Computed values

Formula; Space group; Case; Functional; Result; experiment
rhombohedral Ga5N2P2As; R3m; -; r²SCAN; "length of lattice vector a 3.625 Å; c 44.84 Å"; -
orthorhombic NbZrHfN3; Imm2; -; GGA-PBE; "length of lattice vector a 3.195 Å; lattice constant b 4.497 Å; c 9.639 Å; theoretical density 9.703 g cm⁻³; mean nearest-neighbour distance 2.232 Å; closest atom–atom distance 2.205 Å"; -
orthorhombic strontium hafnium oxide; Imma; F_O defect (4-fold site), with 16.7% fluorine; r²SCAN; "length of lattice vector a 5.770 Å; lattice constant b 8.084 Å; c 5.953 Å; ⟨dNN⟩ (dopant site, 2-fold coordination) 2.230 Å; relative change in mean atomic volume 2.151 %"; -
Cu2In2S3Se; C2; -; GGA-PBEsol; "length of lattice vector a 12.47 Å; lattice constant b 5.553 Å; c 5.552 Å"; -
rhombohedral Ga7As4Sb3; R3; -; GGA-PBE; "length of lattice vector a 11.13 Å; c 10.33 Å"; -
monoclinic AsSbSeTe2; C2; I_Se defect (next to 2 As and 4 Sb), 1 in every 6 substituted; GGA-PBE; "length of lattice vector a 7.442 Å; lattice constant b 22.89 Å; c 4.187 Å; ⟨dNN⟩ (dopant site, 6-fold coordination) 3.336 Å; relative change in mean atomic volume 5.522 %"; -
rhombohedral ordered GaAs0.5Sb0.5; R3m; Se_Sb defect (site 2 of 2), 1 in every 8 substituted; r²SCAN; "length of lattice vector a 4.175 Å; c 40.92 Å; ⟨dNN⟩ (dopant site, 4-fold coordination) 2.586 Å; relative change in mean atomic volume -0.245 %"; -
BiSbTe3; -; Sn_Bi defect in a sheet, 1 in every 4 substituted; GGA-PBE; "length of lattice vector a 4.358 Å; lattice constant b 7.538 Å; height difference Δz between the highest and lowest atoms 7.524 Å; ⟨dNN⟩ (dopant site, 6-fold coordination) 3.123 Å; relative variation of the area per atom -0.675 %"; -
monoclinic Ge2Si2C; Cm; Al_Ge defect (next to 4 Ge), 1 in every 12 substituted; GGA-PBE; "length of lattice vector a 6.270 Å; lattice constant b 3.622 Å; c 15.56 Å; ⟨dNN⟩ (dopant site, 4-fold coordination) 2.398 Å; relative change in mean atomic volume -0.531 %"; -
C15 Fe2Zr; -; Ta_Zr defect, with 12.5% tantalum; GGA-PBEsol; "length of lattice vector a 6.912 Å; ⟨dNN⟩ (dopant site, 16-fold coordination) 2.877 Å; relative change in mean atomic volume -1.011 %"; -
trigonal ordered Zr0.5Hf0.5S1.5Se0.5; P3m1; -; PBE+D3(BJ); "length of lattice vector a 3.646 Å; c 11.80 Å"; -
orthorhombic Al3Ga3P4Sb2; Pmm2; -; GGA-PBEsol; "length of lattice vector a 4.011 Å; lattice constant b 12.05 Å; c 5.669 Å"; -
HfNbC2; R-3m; -; GGA-PBE; "length of lattice vector a 3.221 Å; c 15.84 Å; theoretical density 10.34 g cm⁻³; mean nearest-neighbour distance 2.268 Å; closest atom–atom distance 2.254 Å"; -
monoclinic ordered W0.5Mo0.5SSe; Cm; -; r²SCAN+D3(BJ); "length of lattice vector a 12.91 Å; lattice constant b 3.234 Å; c 5.605 Å; theoretical density 7.208 g cm⁻³; mean nearest-neighbour distance 2.444 Å; β (conventional cell) 98.97 °"; -
rhodochrosite (manganous carbonate); R-3c; -; GGA-PBEsol; "length of lattice vector a 4.750 Å; c 15.36 Å"; a = 4.768, c = 15.635 Å (rhodochrosite, single crystal, X-ray diffraction)
delta-AuSn; P63/mmc; Al substituting for Sn, 12.5% Al; GGA-PBEsol; "length of lattice vector a 4.288 Å; c 5.536 Å; ⟨dNN⟩ (dopant site, 6-fold coordination) 2.684 Å; relative change in mean atomic volume -2.457 %"; -
cubic ordered Cs0.25K0.75Cl; Pm-3m; -; GGA-PBE; length of lattice vector a 6.595 Å; -
tetragonal TiSiS4; P-4m2; -; PBE+D3(BJ); "length of lattice vector a 3.435 Å; c 10.94 Å; theoretical density 2.627 g cm⁻³; mean nearest-neighbour distance 2.216 Å; mean bond length at the Ti site for 4-fold coordination 2.259 Å"; -
hexagonal Y4As2S3; P-6m2; -; GGA-PBEsol; "length of lattice vector a 8.178 Å; c 3.823 Å; theoretical density 4.512 g cm⁻³; mean nearest-neighbour distance 2.717 Å; mean bond length at the As site for 6-fold coordination 3.038 Å"; -
tetragonal strontium titanium trioxide; P4/mmm; ε_biaxial = +1%, strain plane (001); GGA-PBEsol; "length of lattice vector a 3.935 Å; c 3.874 Å"; -
monoclinic Al2TaTi; C2/m; Zn_Al defect (next to 4 Al, 5 Ta and 3 Ti), 1 in every 18 substituted; LDA; "length of lattice vector a 11.72 Å; lattice constant b 3.929 Å; c 8.986 Å; ⟨dNN⟩ (dopant site, 12-fold coordination) 2.795 Å; relative change in mean atomic volume -0.320 %"; -
rhombohedral ordered Mg0.75Cd0.25S; R3m; ε_biaxial = -1.5%, strain plane (111); GGA-PBEsol; "length of lattice vector a 7.929 Å; c 9.987 Å"; -
cubic Hg3Te2Br2; I2_13; Bi_Te defect, 1 in every 8 substituted; GGA-PBEsol; "length of lattice vector a 9.689 Å; ⟨dNN⟩ (dopant site, 3-fold coordination) 2.789 Å; relative change in mean atomic volume 2.184 %"; -
alpha-cobalt metal; P6_3/mmc; Ag_Co defect, 2.78% Ag doping, -1.2% biaxial strain in the (0001) plane; GGA-PBEsol; "length of lattice vector a 2.425 Å; c 4.026 Å; ⟨dNN⟩ (dopant site, 12-fold coordination) 2.500 Å; relative change in mean atomic volume 0.964 %"; -
Y2BNBr2; -; two-dimensional structure; GGA-PBE; "length of lattice vector a 3.807 Å; lattice constant b 7.159 Å; height difference Δz between the highest and lowest atoms 6.672 Å"; -
hexagonal VNb3N4; P-6m2; -; GGA-PBE; "length of lattice vector a 2.917 Å; c 11.29 Å; theoretical density 7.698 g cm⁻³; mean nearest-neighbour distance 2.185 Å; closest atom–atom distance 2.128 Å"; -
rhombohedral MgGaAlO4; R3m; -; GGA-PBEsol; "length of lattice vector a 3.146 Å; c 25.32 Å; theoretical density 4.246 g cm⁻³; mean nearest-neighbour distance 1.928 Å; closest atom–atom distance 1.816 Å"; -
NaYS2; R-3m; Cd substituting for Na, 25% Cd; r²SCAN; "length of lattice vector a 3.953 Å; c 20.07 Å; ⟨dNN⟩ (dopant site, 6-fold coordination) 2.902 Å; relative change in mean atomic volume 0.328 %"; -
tetragonal zirconium oxide sulfide; -; -; r²SCAN; "length of lattice vector a 3.601 Å; c 6.376 Å; theoretical density 5.596 g cm⁻³; mean nearest-neighbour distance 2.381 Å; closest atom–atom distance 2.191 Å"; ZrOS (cubic, P213): density = 4.87 g/cm³
BaSrTi2O6; R3m; Fe substituting for Ti (site 2 of 2), 1 in 8; GGA-PBEsol; "length of lattice vector a 5.552 Å; c 13.61 Å; ⟨dNN⟩ (dopant site, 6-fold coordination) 1.949 Å; relative change in mean atomic volume -1.131 %"; -
Pb2HfZrO6; R3m; -; GGA-PBE; "length of lattice vector a 5.914 Å; c 14.75 Å"; -
tetragonal Ti3SrBa2O9; P4mm; -; GGA-PBE; "length of lattice vector a 3.966 Å; c 12.39 Å"; -